At the PET-MAD-S 1.6 (machine-learned potential) level, Sr4SnS5 in I4/m, no. 87 shows a polycrystalline shear modulus in the Voigt-Reuss-Hill approximation of 33.69 GPa, an aggregate Young's modulus Y (VRH) of 83.59 GPa, an elastic stiffness constant C11 of 112.3 GPa, an elastic stiffness constant C12 of 28.59 GPa, an elastic stiffness constant C13 of 19.46 GPa and an elastic stiffness constant C33 of 124.0 GPa. According to hybrid DFT (HSE06), La4BiS7 in P-4m2, no. 115 has a mean density of states in a window of roughly ±0.4 eV centred on E_F of 0.177 states/eV per atom. According to DFT (r2SCAN), Ga4In3P5As2 in R3m, no. 160 ((0001) in-plane biaxial strain of +3%, no out-of-plane cell relaxation) has an elastic strain energy of 21.79 meV/atom and a half-trace of the in-plane stress tensor (compression negative) of 4.667 GPa. According to DFT (PBEsol), Au2MgSiSeTe3 in P1, no. 1 has a heat of formation of -0.2 eV per atom.